C9H10ClF2NPd [P-1]
functional: r2SCAN + SOC
valence spin splitting: 0.00 meV
valence spin splitting coefficient α: 0.00 eV Å
conduction spin splitting: 0.00 meV
conduction spin splitting coefficient α: 0.00 eV Å

LiTlSnTe2 [C2/m]
functional: r2SCAN + SOC
valence spin splitting: 0.00 meV
valence spin splitting coefficient α: 0.00 eV Å
conduction spin splitting: 0.00 meV
conduction spin splitting coefficient α: 0.00 eV Å

Tl6PbCl8 [R-3]
functional: r2SCAN + SOC
valence spin splitting: 0.00 meV
valence spin splitting coefficient α: 0.00 eV Å
conduction spin splitting: 0.00 meV
conduction spin splitting coefficient α: 0.00 eV Å

Rb2CuVS4 [Fddd]
functional: r2SCAN + SOC
valence spin splitting: 0.00 meV
valence spin splitting coefficient α: 0.00 eV Å
conduction spin splitting: 0.00 meV
conduction spin splitting coefficient α: 0.00 eV Å